V_O complex with 2 N replacing 2 neighboring O, near the a-SiO2/a-InGaZnO4 interface, 6.4 Å into the amorphous InGaZnO4 from interface 1 by DFT-r2SCAN (remark: one site in one model; the glass itself may hold the carrier; the defect moves or rebonds away from this site; a nearby site is lower; a lower state of another sort isn't counted; includes a wider rearrangement of the stack; an unsure charge correction; the same calculation in HSE06 missed its lab check) -> ε(+6/0) − E_VBM, a-InGaZnO4 1.22 eV, ε(+5/0) − E_VBM, a-InGaZnO4 1.21 eV